DFT results

Crystal; Space group; Case; Method; Remark; Result; expt.
pyrochlore yttrium dititanate; -; -; r2SCAN+rVV10; -; heat of formation -3.71 eV atom⁻¹; formation enthalpy -3874 kJ/mol (298 K)
anti-ThCr2Si2-type BiLa2O2; -; -; r2SCAN, for the best-conducting or the mean polarisation; -; E_pl of the lowest plasmon mode (best-conducting or average polarization) 2.01 eV; -
Pb4CaTe5; No. 87; temperature: 300; r2SCAN+rVV10; -; "phonon thermal conductivity κ_ph in the direction where it is highest, from the Boltzmann equation with r2SCAN at room temperature 1.69 W m⁻¹ K⁻¹; Tr(κ_L)/3 of the isotopically pure material at room temperature (BTE, r2SCAN functional) 1.43 W m⁻¹ K⁻¹; relative weight of four-phonon processes in the scattering of heat-conducting phonons at room temperature (r2SCAN Boltzmann transport) 13.5 %; r2SCAN BTE mean free path Λ_50 at 50% thermal conductivity accumulation at room temperature 17.4 nm; κ_lat along the a axis at room temperature from the phonon Boltzmann equation in r2SCAN 1.30 W m⁻¹ K⁻¹; lattice thermal cond. κ_latt ∥ b (T = 300 K, r2SCAN, Boltzmann eq.) 1.30 W m⁻¹ K⁻¹"; -
Ca8Li2O9; No. 166; -; Slack's formula on r2SCAN's elastic constants; -; κ_L (Slack, 300 K) 17.2 W m⁻¹ K⁻¹; -
monoclinic tridymite (SiO2); Cc; -; r2SCAN; -; "maximum thickness-mode coupling k_t² for longitudinal bulk acoustic waves 0.0 %; piezoelectric charge coefficient d_33 along the direction of its maximum 0.3 pC/N; maximum longitudinal piezoelectric stress coefficient 0.02 C/m2; highest e31,f of a substrate-clamped film 0.03 C/m2; maximum piezoelectric voltage constant g_33 10.2 mV m/N; (e31,f²/ε)_max 0.0 GPa"; -
Al8Ag4CaSi; No. 99; -; r2SCAN; -; "crystal density 4.50 g/cm3; energy relative to the most stable decomposition products 21 meV per atom; cohesive energy per atom 3.48 eV atom⁻¹; electronic density of states at the Fermi level N(E_F) 0.27 per eV per atom"; -
Mo3NaTe3; No. 176; -; r2SCAN, for the best-conducting or the mean polarisation; -; "photon energy for an interband contribution of 1 to the imaginary permittivity (light polarized along the best-conducting direction or polarization-averaged) 1.28 eV; E_pl of the lowest plasmon mode (best-conducting or average polarization) 0.65 eV"; -
Ga2CN; P-4m2; (201) surface; r2SCAN; -; surface formation energy 0.69 J/m2; -
AlAgK2As2; No. 64; -; HSE06; -; "computed smallest direct gap 1.32 eV; crystal density 3.95 g/cm3; energy relative to the most stable decomposition products 15 meV per atom"; -
bismuth scandate; No. 161; -; HSE06 with spin-orbit coupling; -; "fraction of the CBM spin texture along a single axis (HSE06) 93 %; HSE06 spin splitting at the conduction band minimum 243 meV; HSE06 band gap including spin-orbit coupling 3.82 eV; VBM spin splitting (HSE06) 11 meV; coefficient of the k-linear term in the conduction-band-edge spin splitting calculated with HSE06 1.03 eV Å; overall uniaxial spin fraction at the conduction band minimum in HSE06 91 %"; -
Sn2OF2; No. 12; -; a calculation of effective masses (r2SCAN on HSE06's structure, without spin-orbit coupling); -; "m*_DOS,e 1.87 mₑ; hole density-of-states effective mass 3.25 mₑ; average hole effective mass 1.29 mₑ; minimum interband spacing to the next-higher band over near-edge electron states 0.15 eV; electron effective mass in the lightest direction 0.82 mₑ; largest principal value of the conduction-band effective mass tensor 1.83 mₑ"; -
Ir7SnCuBi4Te3Se8(01-12) surface; No. 146; -; r2SCAN; may be polar; surface formation energy 0.92 J/m2; -
orthorhombic MgGeN2; Pna21; -; r2SCAN; -; "κ_lat along the a axis at room temperature from the phonon Boltzmann equation in r2SCAN 62.50 W m⁻¹ K⁻¹; lattice thermal cond. κ_latt ∥ b (T = 300 K, r2SCAN, Boltzmann eq.) 66.06 W m⁻¹ K⁻¹; lattice thermal conductivity κ_L in the c direction at room temperature from the phonon BTE with the r2SCAN functional 67.64 W m⁻¹ K⁻¹; r2SCAN BTE mean free path Λ_50 at 50% thermal conductivity accumulation at room temperature 279.5 nm; Tr(κ_L)/3 of the isotopically pure material at room temperature (BTE, r2SCAN functional) 72.20 W m⁻¹ K⁻¹; relative weight of four-phonon processes in the scattering of heat-conducting phonons at room temperature (r2SCAN Boltzmann transport) 1.9 %"; -
Sc20Zr7N26; R-3m; -; r2SCAN; -; "G 167 GPa; Young's modulus (Y) 400 GPa"; -
Al3GaSe6; No. 1; -; r2SCAN; -; bulk modulus B 34 GPa; -
In2Pb2S5; No. 63; -; r2SCAN; -; net magnetic moment μ 0.00 μ_B/atom; -